I4/mmm La2BiO2(101) on Fm-3m InTe(111); r²SCAN+rVV10; work of separation 0.954 J/m²; shortest distance across 3.11 Å; contact potential -2.67 eV
TlErS₂(0001)/Si(110) junction; r²SCAN+rVV10; work of separation 0.757 J/m²; shortest distance across 2.73 Å; interface dipole -0.933 eV
LaSb(100)/Nb₂GaC(101̄0) junction; r²SCAN+rVV10; work of separation 1.21 J/m²; shortest distance across 2.62 Å; contact potential -0.312 eV
KTaO₃(110)/SnO₂(100) junction; r²SCAN+rVV10; work of separation 1.55 J/m²; shortest distance across 1.98 Å; interface dipole -1.21 eV
P-3m1 CaMg2Sb2(0001) on P63/mmc MoS2(0001); r²SCAN+rVV10; work of separation 0.426 J/m²; shortest distance across 2.76 Å; interface dipole -0.456 eV
HfN(001)/Tl(0001) interface; r²SCAN+rVV10; work of separation 1.35 J/m²; work of adhesion (at most twice the metal's surface energy) 0.938 J/m²; contact angle 0 degrees; spacing 2.91 Å
Ti₃Al(101̄0)/SrGa₄(101) junction; r²SCAN+rVV10; work of separation 3.13 J/m²; shortest distance across 2.51 Å; contact potential -0.955 eV
Fm-3m YSb(100) on Fm-3m LaSe(100); r²SCAN+rVV10; work of separation 1.48 J/m²; shortest distance across 3.03 Å; contact potential 1.75 eV